Calculated properties

- Mo4SeTe7 (space group P3m1), -1.2% (0001) biaxial strain: r2SCAN+rVV10 εzz (z normal to the (0001) plane) 0.642 %
- magnesium cadmium sulfide (MgCd6S7) (space group R3m), +0.75% (0001) biaxial strain: HSE εzz (z normal to the (0001) plane) -0.655 %
- Ni-Cu-Sn compound NiCu2Sn4 (space group R-3m), -3% (0001) biaxial strain: r²SCAN εzz (z normal to the (0001) plane) 3.008 %
- zinc vanadium oxide (Zn3V2O8) (space group R-3m), +2% (0001) biaxial strain: HSE εzz (z normal to the (0001) plane) -1.540 %
- Cu-Al compound Cu2Al5 (space group R-3m), -0.8% (0001) biaxial strain: r²SCAN εzz (z normal to the (0001) plane) 0.479 %
- molybdenum vanadium telluride (MoVTe4) (space group P-3m1), -1% (0001) biaxial strain: r2SCAN+rVV10 εzz (z normal to the (0001) plane) 0.551 %
- tantalum tin telluride (Ta2Sn3Te10) (space group P-3m1), +2% (0001) biaxial strain: r2SCAN+D3(BJ) εzz (z normal to the (0001) plane) -1.548 %
- UCuSn (space group P63/mmc), +3% biaxial strain in the (0001) plane: GGA-PBEsol εzz (z normal to the (0001) plane) -2.539 %
- lanthanum yttrium boride (LaY2B6) (space group R-3m), +1% (0001) biaxial strain: r²SCAN εzz (z normal to the (0001) plane) -0.700 %
- MgHg3S2Se2 (space group R3m), +1% (0001) biaxial strain: r²SCAN εzz (z normal to the (0001) plane) -0.906 %
- Al2B3P4As (space group R3m), -3% (0001) biaxial strain: r²SCAN εzz (z normal to the (0001) plane) 0.996 %
- Mg-La-Ni-Ga compound MgLaNi2Ga2 (space group P-3m1), +1.6% (0001) biaxial strain: r²SCAN εzz (z normal to the (0001) plane) -0.939 %
- Sc4PdNi3 (space group R-3m), -1% biaxial strain in the (0001) plane: r²SCAN εzz (z normal to the (0001) plane) 0.963 %
- iron silicide (Fe5Si) (space group P-3m1), -0.5% (0001) biaxial strain: GGA-PBEsol εzz (z normal to the (0001) plane) 0.326 %
- HgCdSTe (space group R3m), -2% biaxial strain in the (0001) plane: r²SCAN εzz (z normal to the (0001) plane) 1.722 %
- GaAs5Se6Te3 (space group P3m1), +3% biaxial strain in the (0001) plane: r2SCAN+D3(BJ) εzz (z normal to the (0001) plane) -3.586 %